First-principles data

RhSi(0 1 0) surface (P21/c), 6.9 Å film by DFT-PBE → average distance from each atom to its closest neighbor 2.383 Å, film thickness measured between the outermost atomic centers 5.216 Å, smallest interatomic separation 2.344 Å
Mg6AgIn (P4/mmm), Mn substituting for Mg (next to 4 In and 8 Mg), 1 in 24 by DFT-PBE → substitutional energy 0.78 eV
NbMoReS6 (Cm) by r²SCAN+D3(BJ)-ATM (remark: without LO-TO splitting) → ω_max(Γ) 454 cm-1
ordered Ga0.5Al0.5N (P3m1), Si-for-Ga substitution, 1 in 9 by DFT (LDA) → substitutional energy 0.69 eV
RuIr (P-6m2) by DFT-PBE (remark: doubtful: it includes the strain energy of another functional's geometry) → E_form -0.01 eV per atom
ScInAl2O6 (R3) by DFT-PBEsol → a-axis length 5.120 Å, c-axis length 13.57 Å
rhombohedral Bi (R-3m), (0001) surface, 15.5 Å film by DFT-PBE → vacuum work function 4.07 eV [measured: Bi (R-3m): work function 4.22 eV (relatively uncertain, photoemission)]
CoCuAl2 (Pmc21), (010) surface, 5.1 Å film by DFT-PBE → vacuum work function 4.48 eV
bismite (Bi2O3), (0 1 0) facet, 8.1 Å film by DFT-PBEsol → surface energy 0.34 J/m^2
vacancy-ordered double perovskite Cs2PtI6 by BLYP → isotropic aggregate VP 1.903 km/s, polycrystalline transverse sound velocity 0.993 km/s, θD from the mean sound velocity 92.39 K
cubic perovskite KMgF3 by DFT (LDA) (remark: doubtful: it includes the strain energy of another functional's geometry) → E_form -3.45 eV per atom
ZnSiN2(11-20) surface (R3m), 6.2 Å film by DFT-PBE → surface energy 1.01 J/m^2